First-principles data

the reaction (CH3)2NNH2* → CH3N(CH2)NH2* + H* on Ru(0001) precovered with 3.1 Me-amd per nm², 1.59 nm² cell, Me-amd: N,N'-dimethylacetamidinate by r2SCAN+rVV10//rev-vdW-DF2 (remark: the same calculation in rev-vdW-DF2 missed its lab check on clean surfaces' barriers; the clean surface's cell may differ in width) → coverage-induced shift of the transition-state energy from its clean-surface value, both relative to the gas phase 1.46 eV
Al(CH3)3(ads) → Al(CH3)2(ads) + CH3(ads) on RuAl(100) (Al termination, F precoverage 14.9 nm⁻²), supercell area of 1.07 nm² by r2SCAN+rVV10//rev-vdW-DF2 (remark: the same calculation in rev-vdW-DF2 missed its lab check on clean surfaces' barriers; the surface itself rearranges; it binds differently on the clean surface) → coverage-induced shift of the transition-state energy from its clean-surface value, both relative to the gas phase 0.21 eV
reaction Si2H6* → 2 SiH3* on Si-terminated IrSi(011) (axes b < a < c) precovered with 4.4 PF3 per nm², supercell area of 1.57 nm² by rev-vdW-DF2 (remark: this method missed its lab check on clean surfaces' barriers; only an estimate, as no saddle converged; it binds differently on the clean surface; the clean surface's value is doubtful; further bonds break past the saddle) → coverage-induced shift of the transition-state energy from its clean-surface value, both relative to the gas phase 0.87 eV
reaction Rh(C2H4)2(Cp)* + H* → Rh(C2H4)2* + CpH* on Rh(211) precovered with 11.2 H per nm², supercell area of 1.78 nm² by r2SCAN+rVV10//rev-vdW-DF2 (remark: the same calculation in rev-vdW-DF2 missed its lab check on clean surfaces' barriers; only an estimate, as no saddle converged; the slab's lower magnetic state isn't used; the clean surface's cell may differ in width; the clean surface's value is doubtful; it binds differently on the clean surface) → coverage-induced shift of the transition-state energy from its clean-surface value, both relative to the gas phase 0.57 eV
reaction NiCp(NO)* → Ni(NO)* + (Cp)* on Al/Ni-terminated NiAl(110) precovered with 10.7 H per nm², supercell area of 0.94 nm² by optB88-vdW//rev-vdW-DF2 (remark: the same calculation in rev-vdW-DF2 missed its lab check on clean surfaces' barriers; the barrier may be too high, as the path starts above the reactants' lowest state; the saddle has no imaginary mode on a rigid slab; the layer rearranges into a higher form than its reference, and a lower one may exist; the clean surface was searched harder than the layer) → coverage-induced shift of the transition-state energy from its clean-surface value, both relative to the gas phase 1.81 eV
the reaction Si3H8* → SiH3SiH2SiH2* + H* on Si-terminated NbSi2(10-12) precovered with 13.7 Si per nm², 1.53 nm² cell by RPBE//rev-vdW-DF2 (remark: the layer has a lower arrangement that the search missed; it binds differently on the clean surface) → coverage-induced shift of the transition-state energy from its clean-surface value, both relative to the gas phase 1.25 eV
MoCl5* + Si* → MoCl4* + SiCl* at the Si-terminated (110) facet of Mo3Si with 8.9 Si per nm² already preadsorbed, supercell area of 1.35 nm² by r2SCAN+rVV10//rev-vdW-DF2 (remark: the same calculation in rev-vdW-DF2 missed its lab check on clean surfaces' barriers) → coverage-induced shift of the transition-state energy from its clean-surface value, both relative to the gas phase 1.18 eV
reaction SiH3CH3* → CH3* + SiH3* on Ni-terminated δ-Ni2Si(100) (axes b < a < c) precovered with 2.9 PF3 per nm², supercell area of 1.05 nm² by RPBE//rev-vdW-DF2 (remark: the barrier may be too high, as the path starts above the reactants' lowest state; the layer rearranges into a higher form than its reference, and a lower one may exist; the clean surface's value is doubtful) → coverage-induced shift of the transition-state energy from its clean-surface value, both relative to the gas phase 0.70 eV
reaction Ir(cod)(Cp)* → Ir(cyclo[CCH2CH2CHCHCH2CH2CH])(Cp)* + H* on Ir(211) precovered with 1.6 (Cp) per nm², 1.82 nm² cell, cod: 1,5-cyclooctadiene by RPBE//rev-vdW-DF2 (remark: the barrier may be far too high, as the path may not begin at the reactant's lowest pose; the clean surface was searched harder than the layer) → coverage-induced shift of the transition-state energy from its clean-surface value, both relative to the gas phase 1.17 eV
reaction MoCp(CO)2(NO)* → MoCp(CO)2* + NO* on Mo(321) precovered with 10.8 H per nm², supercell area of 1.67 nm² by RPBE//rev-vdW-DF2 (remark: a lower path, on which other bonds change too, may exist; the clean surface's value is doubtful) → coverage-induced shift of the transition-state energy from its clean-surface value, both relative to the gas phase 2.23 eV
the reaction Al(CH3)3Cl* → Al(CH3)3* + Cl* on Al-terminated Al3Ta(110) precovered with 8.6 C per nm², 1.4 nm² cell by optB88-vdW//rev-vdW-DF2 (remark: the same calculation in rev-vdW-DF2 missed its lab check on clean surfaces' barriers; the layer has a lower arrangement that the search missed; the surface itself rearranges; counts from the reactant's rearranged layer; may include a further rebuilding of the surface; the clean surface's value is doubtful) → coverage-induced shift of the transition-state energy from its clean-surface value, both relative to the gas phase -0.82 eV
SiHCl3* → SiCl3* + H* on a NiSi(111) slab (Ni/Si-terminated) with a preadsorbed Cp coverage of 1.9 nm⁻², supercell area of 1.54 nm² by r2SCAN+rVV10//rev-vdW-DF2 (remark: the same calculation in rev-vdW-DF2 missed its lab check on clean surfaces' barriers; the saddle is mainly another motion than the bond's breaking; the clean surface's cell may differ in width) → coverage-induced shift of the transition-state energy from its clean-surface value, both relative to the gas phase -0.12 eV
SiH3CH3* → SiH2CH3* + H* on the Si-terminated NiSi2(111) surface with 7.8 CO/nm² preadsorbed, supercell area of 1.15 nm² by r2SCAN+rVV10//rev-vdW-DF2 (remark: the same calculation in rev-vdW-DF2 missed its lab check on clean surfaces' barriers; the layer has a lower arrangement that the search missed; the surface itself rearranges; the layer is metastable; it binds differently on the clean surface) → coverage-induced shift of the transition-state energy from its clean-surface value, both relative to the gas phase -0.27 eV
the reaction TiBr4* → TiBr3* + Br* on Al-terminated Al3Ti(110) precovered with 17.1 H per nm², 1.4 nm² cell by RPBE//rev-vdW-DF2 (remark: the layer rearranges into a higher form than its reference, and a lower one may exist; the search may have missed a lower arrangement of the layer; it binds differently on the clean surface; the clean surface's value is doubtful) → coverage-induced shift of the transition-state energy from its clean-surface value, both relative to the gas phase 1.28 eV
the reaction SiH3CH3* → CH3* + SiH3* on Si-terminated tetragonal MoSi2(112) precovered with 1.8 C6H6 per nm², 1.65 nm² cell by RPBE//rev-vdW-DF2 (remark: the clean surface was searched harder than the layer; the clean surface's cell may differ in width) → coverage-induced shift of the transition-state energy from its clean-surface value, both relative to the gas phase 0.47 eV
the reaction CoCp(CO)2* → Co(cyclo[CCHCHCHCH])(CO)2* + H* on Co/Si-terminated CoSi(100) precovered with 20.5 Co per nm², 1.56 nm² cell by rev-vdW-DF2 (remark: this method missed its lab check on clean surfaces' barriers; it binds differently on the clean surface) → coverage-induced shift of the transition-state energy from its clean-surface value, both relative to the gas phase -0.69 eV